First-principles data

formula; symmetry; system; functional; remark; energy of substitution [eV]
HfSn2Se6; -; Sc substituting for Hf in a sheet, 1 in 4; SevenNet-l3i5 (machine-learned potential); -; 0.1
Ga3In4Sb7; I-4m2, #119; substitutional Zn impurity at the Ga site (site 2 of 2), 1/6 substitution; r²SCAN+D3(BJ); doubtful: it includes the strain energy of another functional's geometry; 0.5
VAl2B2O7; R32; W substituting for V, 1 in 4; GGA-PBEsol; -; 5.1
cubic perovskite CaRbH3; -; substitutional Ag impurity at the Ca site, 1/8 substitution; r²SCAN; -; 4.2
Al3Au8; R-3c, #167; substitutional Ge impurity at the Al site (site 3 of 3), 1/12 substitution; GGA-PBEsol; -; 1.5
Ag4PdSr; F-43m, #216; substitutional Y impurity at the Sr site, 1/4 substitution; HSE; -; -0.8
Ta3B4; Immm; In substituting for Ta (7-fold site), 1 in 15; HSE; doubtful: it includes the strain energy of another functional's geometry; 4.7
Sc3ZrO6; P21/m; Br substituting for O (site 2 of 6), 1 in 24; r²SCAN+D3(BJ); -; 6.9
V8Nb3Zr; P3m1, #156; substitutional Fe impurity at the vanadium site (site 2 of 4), 1/24 substitution; DFT-LDA; doubtful: it includes the strain energy of another functional's geometry; -0.9
Ag2GeSeTe2; Cm; B substituting for Ge, 1 in 6; PET-OMAD-S (machine-learned potential); -; 1.0
CuAu-type InCuS2; -; substitutional Mn impurity at the Cu site, 1/8 substitution; MACE-MPA-0 (machine-learned potential); -; -0.1
SnZnLi2Se4; Pc, #7; substitutional S impurity at the Se site (site 2 of 4), 1/16 substitution; DFT-LDA; doubtful: it includes the strain energy of another functional's geometry; -0.4
P4N6O; Pnnm, #58; substitutional Ge impurity at the P site (next to 4 N), 1/16 substitution; DFT-LDA; doubtful: it includes the strain energy of another functional's geometry; 3.6
Pd2Nb; Immm, #71; substitutional Bi impurity at the Nb site, 1/9 substitution; PET-OMAD-S (machine-learned potential); -; 1.4
double perovskite La2MgGeO6; -; substitutional Eu impurity at the La site, 1/6 substitution; GGA-PBEsol; -; 1.7
Zr2InN; P63/mmc; Se substituting for N, 1 in 8; r²SCAN+D3(BJ); -; 3.3